PBEsol gives a Zn_Li center in CuLi2AsS4 (I-42m, No. 121) (site fraction 1/8) a computed largest spacing between adjacent energy levels near the Fermi level of 0.551 eV and a computed HOMO-LUMO gap of 0.000 eV.